DFT results

Compound	Space group	Method	Result
La8CSe4S3	R-3m	r2SCAN+rVV10	bulk modulus 80 GPa
Sr2SnMoO6	P21/c	DFT-r2SCAN	elastic constant (C11) 274 GPa; elastic constant (C12) 124 GPa; elastic constant (C13) 123 GPa; elastic constant (C22) 279 GPa; elastic constant (C23) 99.3 GPa; elastic constant (C33) 276 GPa
CeNpSe2S	Cmcm, no. 63	r2SCAN+rVV10	net moment 1.00 μB/atom
iron palladium platinum phosphide (FePd4PtP)	P4/mmm, no. 123	DFT-r2SCAN	volume 14.7 Å³/atom
Mg3Au2Sn intermetallic	P4/mmm, no. 123	DFT-r2SCAN	mean Bader basin volume (Mg) 6.3 Å³; mean Bader basin volume (Au) 31.1 Å³; mean Bader basin volume (Sn) 36.2 Å³
terbium ruthenium phosphide (Tb5Ru19P12)	P-62m, no. 189	DFT-r2SCAN	mean Bader basin volume (Tb) 15.2 Å³; mean Bader basin volume (Ru) 15.4 Å³; mean Bader basin volume (P) 13.7 Å³
MnAsS	Pmn21, no. 31	DFT-r2SCAN	resistivity times mean free path along worst axis 39.2 ×10⁻¹⁶ Ω m²
Pd3Te2Se2	C2/m, no. 12	DFT-r2SCAN	volume 23.2 Å³/atom